Computed values

ordered Sn₁.₅Ge₁.₅N₄ (space group P-6, No. 174) by PBEsol => length of lattice vector a 8.411 Å, unit-cell parameter c 3.243 Å
LuScSi₂O₇ (space group C2, No. 5) by PBE => length of lattice vector a 6.663 Å, lattice constant b 8.715 Å, unit-cell parameter c 4.740 Å
HfSn₃O₈ (space group P2/m, No. 10), N replacing O (site 3 of 4), 12.5% N-doped by PBE => length of lattice vector a 4.868 Å, lattice constant b 3.248 Å, unit-cell parameter c 9.745 Å, average distance from the dopant site to its 3 nearest neighbors 2.140 Å, volumetric strain based on volume per atom 1.949 %
Ga2Al2SbAs3 (space group P-4m2) by PBEsol => length of lattice vector a 4.108 Å, unit-cell parameter c 11.60 Å
CuSnO₂ (space group P4mm, No. 99) by PBE+D3(BJ) => length of lattice vector a 3.859 Å, unit-cell parameter c 4.060 Å, D_calc 5.885 g cm⁻³, average distance from each atom to its closest neighbor 2.035 Å, average spacing between adjacent layers 4.059 Å
Na3As-type Na₃P, Si replacing P, site fraction 1/6 by r2SCAN => length of lattice vector a 4.955 Å, unit-cell parameter c 8.891 Å, average distance from the dopant site to its 11 nearest neighbors 3.119 Å, volumetric strain based on volume per atom 2.804 %
MgCd₂SeTe₂ (space group P3m1, No. 156), Bi replacing Te (next to 4 Cd), site fraction 1/8 by r2SCAN => length of lattice vector a 4.476 Å, unit-cell parameter c 11.18 Å, average distance from the dopant site to its 4 nearest neighbors 2.845 Å, volumetric strain based on volume per atom 0.271 %
KLaTa2O6 (space group Cmmm), N substituting for O (site 1 of 3), 1 in 18 by PBEsol => length of lattice vector a 5.684 Å, lattice constant b 5.680 Å, unit-cell parameter c 8.017 Å, average distance from the dopant site to its 2 nearest neighbors 1.944 Å, volumetric strain based on volume per atom 0.040 %
3R graphite (C), N on a lattice site, 2% N-doped by r2SCAN+rVV10 => length of lattice vector a 2.454 Å, unit-cell parameter c 9.952 Å, average distance from the dopant site to its 3 nearest neighbors 1.406 Å, volumetric strain based on volume per atom -0.987 %
SnSi₅C₆ (space group P3m1, No. 156), N replacing C (site 1 of 6), 4.17% N-doped by r2SCAN => length of lattice vector a 3.154 Å, unit-cell parameter c 15.58 Å, average distance from the dopant site to its 4 nearest neighbors 1.947 Å, volumetric strain based on volume per atom -0.436 %
Mo₃Al₅ (space group Pmmm, No. 47), Nb replacing Mo (next to 8 Al and 4 Mo), 16.7% Nb-doped by PBEsol => length of lattice vector a 3.585 Å, lattice constant b 4.160 Å, unit-cell parameter c 8.090 Å, average distance from the dopant site to its 12 nearest neighbors 2.814 Å, volumetric strain based on volume per atom 1.244 %
MgZnSSe (space group P3m1, No. 156) by PBE => length of lattice vector a 4.033 Å, unit-cell parameter c 6.642 Å, D_calc 3.562 g cm⁻³, average distance from each atom to its closest neighbor 2.454 Å, closest atom–atom distance 2.434 Å
Hf₂TiC₃ (space group Immm, No. 71) by PBEsol => length of lattice vector a 3.192 Å, lattice constant b 4.521 Å, unit-cell parameter c 9.562 Å
CuPt-ordered GaAlAs2 (space group R3m), Te substituting for As (next to 1 Al and 3 Ga), 1 in 14 by PBE => length of lattice vector a 4.102 Å, unit-cell parameter c 20.12 Å, average distance from the dopant site to its 4 nearest neighbors 2.724 Å, volumetric strain based on volume per atom 2.730 %
AlIn₃P₂As₂ (space group Pm, No. 6) by PBEsol => length of lattice vector a 5.855 Å, lattice constant b 4.146 Å, unit-cell parameter c 8.327 Å
CaAl2Si2 (space group P-3m1), Ga substituting for Al, 16.7% Ga by PBEsol => length of lattice vector a 4.125 Å, unit-cell parameter c 6.987 Å, average distance from the dopant site to its 4 nearest neighbors 2.518 Å, volumetric strain based on volume per atom -0.199 %
LuN (space group I4/mmm, No. 139), Hf replacing Lu, 12.5% Hf doping, -0.8% biaxial strain in the (001) plane by PBEsol => length of lattice vector a 3.296 Å, unit-cell parameter c 4.662 Å, average distance from the dopant site to its 6 nearest neighbors 2.272 Å, volumetric strain based on volume per atom -1.107 %
ordered Sn₀.₂₅Ge₀.₇₅ (space group R3m, No. 160), B replacing Ge (next to 1 Ge and 3 Sn), site fraction 1/21 by PBEsol => length of lattice vector a 4.120 Å, unit-cell parameter c 20.26 Å, average distance from the dopant site to its 4 nearest neighbors 2.224 Å, volumetric strain based on volume per atom -3.672 %
FeNiP (space group P-62m, No. 189) by PBE => length of lattice vector a 5.782 Å, unit-cell parameter c 3.407 Å
Ni₃Zn₂Ga (space group P4/mmm, No. 123) by PBE => length of lattice vector a 2.786 Å, unit-cell parameter c 9.456 Å, D_calc 8.522 g cm⁻³, average distance from each atom to its closest neighbor 2.508 Å, closest atom–atom distance 2.496 Å
AuLiGa (space group F-43m, No. 216), Cu replacing Li, 6.25% Cu-doped by PBEsol => length of lattice vector a 6.012 Å, average distance from the dopant site to its 4 nearest neighbors 2.568 Å, volumetric strain based on volume per atom 0.132 %
HgZnSSe (space group R3m, No. 160), Au replacing Hg, doped with 25% gold, biaxially strained by +3% in the ordered crystal's own (0001) plane by PBE => length of lattice vector a 4.229 Å, unit-cell parameter c 20.00 Å, average distance from the dopant site to its 4 nearest neighbors 2.565 Å, volumetric strain based on volume per atom -1.086 %
HfTiO4 (space group Pmn21), Sb substituting for Ti, 1 in 4 by PBEsol => length of lattice vector a 3.886 Å, lattice constant b 6.089 Å, unit-cell parameter c 9.539 Å, average distance from the dopant site to its 5 nearest neighbors 2.059 Å, volumetric strain based on volume per atom 0.871 %
Sr₂TiFeO₆ (space group Fm-3m, No. 225) by r2SCAN => length of lattice vector a 7.743 Å
ordered Sc₀.₅Al₀.₅N (space group P4/mmm, No. 123) by PBEsol => length of lattice vector a 3.034 Å, unit-cell parameter c 4.310 Å
Al₂Cu (space group P2/m, No. 10), Zn replacing Al (next to 8 Al and 4 Cu), site fraction 1/24 by PBEsol => length of lattice vector a 4.688 Å, lattice constant b 2.755 Å, unit-cell parameter c 6.575 Å, average distance from the dopant site to its 12 nearest neighbors 2.701 Å, volumetric strain based on volume per atom -0.402 %
SnO₂ (space group Cmmm, No. 65), Bi replacing Sn (site 2 of 2), +1% biaxial strain in the (110) plane, 1/8 doping by PBEsol => length of lattice vector a 6.826 Å, lattice constant b 6.801 Å, unit-cell parameter c 3.238 Å, average distance from the dopant site to its 6 nearest neighbors 2.179 Å, volumetric strain based on volume per atom 1.527 %
Sr₂TlAsI₂ (space group P-6m2, No. 187), at a (0001) biaxial strain of +0.75%, indices referred to the ordered structure's axes by PBE => length of lattice vector a 4.601 Å, unit-cell parameter c 12.91 Å
In2AlN3 (space group Cmc21) by PBEsol => length of lattice vector a 3.366 Å, lattice constant b 17.66 Å, unit-cell parameter c 5.499 Å
Zr5AgSb3 (space group P63/mcm), Hf substituting for Zr (14-fold site), 5% Hf by PBE => length of lattice vector a 8.725 Å, unit-cell parameter c 5.893 Å, average distance from the dopant site to its 14 nearest neighbors 3.242 Å, volumetric strain based on volume per atom -0.125 %
GaAl₃B₂N₆ (space group Cm, No. 8) by PBEsol => length of lattice vector a 10.88 Å, lattice constant b 2.929 Å, unit-cell parameter c 6.978 Å
diamond cubic Si (space group Fd-3m), Ga substituting for Si, 1 in 32 by PBE => length of lattice vector a 5.477 Å, volumetric strain based on volume per atom 0.466 %